compound  symmetry  system  measured  method  remark  result
Ta2NbC3  C2/m  C2/m order  -  PET-OMat-S (machine-learned potential)  -  transverse speed of sound in a polycrystal 3.799 km/s; elastic Debye temperature 560.4 K
AlGa₅N₅P  No. 156  -  -  PBEsol  -  volume 12.4 Å³ per atom
MoW₂S₄Se₂  No. 156  uniaxially strained by -2% along [0001]  -  GFN1-xTB (tight binding)  -  volume 17.4 Å³ per atom
CoBr₂ (cobalt bromide)  -  atomically thin sheet, ε_xx = +2.4%, other strain components zero, x ∥ shortest lattice vector  -  PBEsol  -  net magnetic moment 1.00 μB per atom
GaAlSe₃ (gallium aluminum selenide)  No. 12  biaxial ε_∥ = +2%, (001) plane  -  PET-OMat-S (machine-learned potential)  -  energy relative to the unstrained cell 7.456 meV/atom; mean in-plane stress, positive in tension 2.473 GPa
In-Ag-Cu compound InAgCu₂  No. 164  -  -  PET-OMat-S (machine-learned potential)  -  volume 16.6 Å³ per atom
BAs  No. 187  -  -  LDA  doubtful  hole mass (harmonic mean over directions) 0.277 m_e
Cu-Bi compound CuBi  No. 166  cell parameters taken from CuIn  -  PBEsol  -  mean distance to the nearest neighbour 2.743 Å; mean distance from the Bi site to its 6 nearest neighbours 2.743 Å
HfTiO4  P21  -0.5% uniaxial strain along [100]  -  PBE  doubtful  mean electron effective mass 2.22 electron masses
TiO₂ (titanium oxide)  No. 152  under 5 GPa  TiO2 (rutile, P42/mnm) at ambient pressure: density = 4.245 g/cm³  PBE  -  lattice constant a 5.106 Å; lattice constant c 5.763 Å; density 3.058 g/cm³; mean distance to the nearest neighbour 1.814 Å; mean distance from the Ti site to its 4 nearest neighbours 1.818 Å
Ga₂RbCsBrCl₅  No. 44  -  -  PBE+D3  -  formation energy -1.61 eV per atom
Bi₂LaO₄Cl  No. 123  -  -  r2SCAN  without LO-TO splitting  highest zone-center phonon frequency 517 cm⁻¹
Ag5NiSn2  Pmm2  -  -  vdW-DF2  -  theoretical band gap 0.00 eV
MgSnS2  -  sheet  -  PBE+SOC  doubtful  ionization potential 6.15 eV
Ti3VSi8  C222  +2% biaxial strain in the (001) plane  -  CHGNet 0.3.0 (machine-learned potential)  -  volume 14.0 Å³ per atom
Hf₂Zr₂TiO₁₀ (hafnium zirconium titanium oxide)  No. 166  -  -  MACE-MPA-0 (machine-learned potential)  -  formation energy -3.42 eV per atom